Calculated properties

rearranged form of bare monoclinic HfO2(001), then modified (added HCl: 0.9 per nm²), recoil ejection of Hf from the surface, kick along the outward normal to the Hf atom, which has 5 Hf-O and 1 Hf-Cl bonds to the surface and lies 1.97 Å below the highest atom, 1.06 nm² cell at 0 K / HSE06 on r2SCAN geometries (remark: not checked against measurements) / frozen-atom removal energy (to take neutral Hf far away with every atom frozen) 24.31 eV
rearranged form of amorphous InGaZnO4 with OH, then modified (added HCl: 0.9 per nm²), recoil ejection of InCl from the surface, kick along the outward normal to the group InCl as a whole, which has 5 In-O bonds to the surface and whose In lies 1.94 Å below the highest atom, 1.16 nm² cell at 0 K / r2SCAN meta-GGA (remark: not checked against measurements; a learned potential made the glass) / frozen-atom removal energy (to take neutral InCl far away with every atom frozen) 8.14 eV
bare (110)-oriented InP surface, recoil ejection of In from the surface, In atom 0.64 Å below the topmost atom, with 3 In-P bonds to the surface, recoil along the outward surface normal, 1.47 nm² cell, 0 K / r2SCAN+rVV10 on r2SCAN geometries (remark: not checked against measurements) / frozen-atom removal energy (to take neutral In far away with every atom frozen) 6.17 eV
initially bare Si(111), with adatoms and rest atoms (2×2), then modified (added H: 15.6 per nm²), recoil ejection of SiH3 from the surface, T = 0 K, supercell area 1.54 nm², outward normal recoil of the whole SiH3 species, with its Si atom 0.73 Å deeper than the topmost atom and 1 Si–Si bond to the surface / RPBE on r2SCAN geometries (remark: the same calculation in r2SCAN missed its lab check on differences between elements' cohesive energies) / frozen-atom removal energy (to take neutral SiH3 far away with every atom frozen) 2.68 eV
α-Al2O3(0001) fluorinated with 15.3 bridging F per nm², recoil ejection of AlF3 from the surface, AlF3 kicked as a unit along the outward surface normal, shared ligands included, bound by 3 Al-O and 3 F-Al bonds, Al 0.84 Å below the topmost atom, 1.37 nm² supercell, T = 0 K / HSE06 on r2SCAN geometries (remark: not checked against measurements) / frozen-atom removal energy (to take neutral AlF3 far away with every atom frozen) 8.51 eV
(100) surface of TiN, initially bare, where 2.8 N per nm² are each replaced by 3 Cl, recoil ejection of TiCl4 from the surface, TiCl4 kicked as a unit along the outward surface normal, shared ligands included, bound by 1 Ti-N and 4 Cl-Ti bonds, Ti 0.48 Å below the topmost atom, 0.71 nm² supercell, T = 0 K / RPBE on r2SCAN geometries (remark: not checked against measurements) / frozen-atom removal energy (to take neutral TiCl4 far away with every atom frozen) 5.40 eV
β-phase Si3N4(0001), clean and reconstructed, recoil ejection of Si from the surface, Si atom 0.61 Å below the topmost atom, with 4 Si-N bonds to the surface, recoil along the outward surface normal, 1.50 nm² cell, 0 K / HSE06 on r2SCAN geometries (remark: not checked against measurements) / frozen-atom removal energy (to take neutral Si far away with every atom frozen) 14.87 eV
initially bare Al(100), then modified (added Cl: 18.9 per nm²), recoil ejection of AlCl2 from the surface, kick along the outward normal to the group AlCl2 as a whole, which has 2 Al-Cl bonds to the surface and whose Al lies 1.30 Å below the highest atom, 1.27 nm² cell at 0 K / r2SCAN meta-GGA (remark: this method missed its lab check on differences between elements' cohesive energies) / frozen-atom removal energy (to take neutral AlCl2 far away with every atom frozen) 2.40 eV
initially bare Ge(100), with buckled dimers (p(2×2)), then modified (added HF: 6.3 per nm²), recoil ejection of GeF2 from the surface, kick along the outward normal to the group GeF2 as a whole, which has 2 Ge-Ge bonds to the surface and whose Ge lies 3.38 Å below the highest atom, 1.28 nm² cell at 0 K / r2SCAN meta-GGA (remark: this method missed its lab check on differences between elements' cohesive energies) / frozen-atom removal energy (to take neutral GeF2 far away with every atom frozen) 2.75 eV
Si0.5Ge0.5(100)-(2×1), with one H on each dimer atom, then modified (added O: 3.3 per nm²), recoil ejection of SiHO from the surface, kick along the outward normal to the group SiHO as a whole with ligands that it shared with its neighbours, which has 1 Si-Ge, 1 Si-O and 1 O-Si bonds to the surface and whose Si lies 1.36 Å below the highest atom, 1.22 nm² cell at 0 K / PBEsol on r2SCAN geometries (remark: not checked against measurements) / frozen-atom removal energy (to take neutral SiHO far away with every atom frozen) 9.24 eV
(100) surface of MgO, initially bare, where 0.7 O per nm² are each replaced by 2 F, recoil ejection of F from the surface, F atom 1.86 Å below the topmost atom, with 5 F-Mg bonds to the surface, recoil along the outward surface normal, 1.41 nm² cell, 0 K / r2SCAN+rVV10 on r2SCAN geometries (remark: not checked against measurements) / frozen-atom removal energy (to take neutral F far away with every atom frozen) 7.62 eV
GaN(10-10) with NH2 on all top-layer Ga sites and H on all top-layer N sites, one per site, recoil ejection of NH2 from the surface, surface-normal impulse toward the vacuum on all of NH2, linked to the slab by 1 N–Ga bond, its N located 0.73 Å below the uppermost atom, 0.99 nm² cell at 0 K / r2SCAN meta-GGA (remark: not checked against measurements) / frozen-atom removal energy (to take neutral NH2 far away with every atom frozen) 3.87 eV
AlN(0001), with NH2 on three in four of the top Al atoms and NH3 on the rest, then modified (NH2 replaced by Cl: 1.0 per nm²), recoil ejection of Cl from the surface, Cl recoil perpendicular to and away from the surface, site 0.22 Å below the outermost atom, 1 Cl–Al surface bond, cell area 1.00 nm², 0 K / PBEsol on r2SCAN geometries (remark: not checked against measurements) / frozen-atom removal energy (to take neutral Cl far away with every atom frozen) 5.50 eV
initially bare cubic TaN(100), then modified (added F: 7.8 per nm²), recoil ejection of F from the surface, topmost F, bonded to 1 surface Ta atom, initial velocity along the outward normal, 0.77 nm² supercell, T = 0 K / r2SCAN+rVV10 on r2SCAN geometries (remark: not checked against measurements; r2SCAN probably overstates the slab's magnetism) / frozen-atom removal energy (to take neutral F far away with every atom frozen) 6.10 eV
monolayer MoS2 containing Cl_S substitutional defects at 1.4 nm⁻², recoil ejection of Mo from the surface, Mo pushed directly away from the surface along its normal, 5 Mo-S and 1 Mo-Cl bonds holding it, 1.77 Å beneath the uppermost atom, 1.40 nm² cell at 0 K / r2SCAN meta-GGA (remark: not checked against measurements) / frozen-atom removal energy (to take neutral Mo far away with every atom frozen) 11.00 eV
bare (100)-oriented NbN surface, recoil ejection of Nb from the surface, Nb atom 0.35 Å below the topmost atom, with 5 Nb-N bonds to the surface, recoil along the outward surface normal, 0.78 nm² cell, 0 K / RPBE on r2SCAN geometries (remark: not checked against measurements) / frozen-atom removal energy (to take neutral Nb far away with every atom frozen) 8.32 eV
bare bixbyite Y2O3(111), recoil ejection of O from the surface, O atom 1.36 Å below the topmost atom, with 4 O-Y bonds to the surface, recoil along the outward surface normal, 1.94 nm² cell, 0 K / HSE06 on r2SCAN geometries (remark: not checked against measurements) / frozen-atom removal energy (to take neutral O far away with every atom frozen) 9.12 eV
fluorinated rutile GeO2(110), with 5.6 terminal F and 5.6 bridging F per nm², recoil ejection of GeF from the surface, kick along the outward normal to the group GeF as a whole with ligands that it shared with its neighbours, which has 4 Ge-O, 1 Ge-F and 1 F-Ge bonds to the surface and whose Ge lies 1.96 Å below the highest atom, 1.07 nm² cell at 0 K / RPBE on r2SCAN geometries (remark: not checked against measurements) / frozen-atom removal energy (to take neutral GeF far away with every atom frozen) 10.51 eV
initially clean W(110) surface with F at a coverage of 4.7 × 10¹⁴ cm⁻², recoil ejection of F from the surface, F atom 0.12 Å below the topmost atom, with 3 F-W bonds to the surface, recoil along the outward surface normal, 0.85 nm² cell, 0 K / r2SCAN meta-GGA (remark: this method missed its lab check on differences between elements' cohesive energies) / frozen-atom removal energy (to take neutral F far away with every atom frozen) 5.17 eV
fluorinated bixbyite In2O3(111) with 3.4 bridging F per nm², recoil ejection of F from the surface, outward normal impulse on an outermost fluorine atom bound to the surface via 2 indium neighbors, 1.78 nm² simulation cell at 0 K / HSE06 on r2SCAN geometries (remark: not checked against measurements) / frozen-atom removal energy (to take neutral F far away with every atom frozen) 5.11 eV
bare (110)-oriented GaP surface, recoil ejection of Ga from the surface, Ga atom 0.60 Å below the topmost atom, with 3 Ga-P bonds to the surface, recoil along the outward surface normal, 1.25 nm² cell, 0 K / PBEsol on r2SCAN geometries (remark: not checked against measurements) / frozen-atom removal energy (to take neutral Ga far away with every atom frozen) 6.65 eV
bare TaC(100), recoil ejection of Ta from the surface, kick along the outward normal to the Ta atom, which has 5 Ta-C bonds to the surface and lies 0.18 Å below the highest atom, 0.79 nm² cell at 0 K / PBEsol on r2SCAN geometries (remark: not checked against measurements) / frozen-atom removal energy (to take neutral Ta far away with every atom frozen) 14.24 eV
SiO2(0001) (α-quartz) with 9.7 geminal silanols/nm², post-modified with 1.4 HF/nm², recoil ejection of H2O from the surface, centre-of-mass kick of H2O away from the surface along its normal, H2O not covalently bonded, H uppermost, 1.44 nm² cell, 0 K / RPBE on r2SCAN geometries (remark: not checked against measurements) / frozen-atom removal energy (to take neutral H2O far away with every atom frozen) 0.43 eV
initially clean Ru(0001) surface with Cl at a coverage of 5.3 × 10¹⁴ cm⁻², recoil ejection of RuCl from the surface, kick along the outward normal to the group fragment of 1 Ru and 1 Cl as a whole with ligands that it shared with its neighbours, which has 9 Ru-Ru and 2 Cl-Ru bonds to the surface and whose Ru lies 1.96 Å below the highest atom, 0.76 nm² cell at 0 K / PBEsol on r2SCAN geometries (remark: the same calculation in r2SCAN missed its lab check on differences between elements' cohesive energies) / frozen-atom removal energy (to take neutral fragment of 1 Ru and 1 Cl far away with every atom frozen) 10.13 eV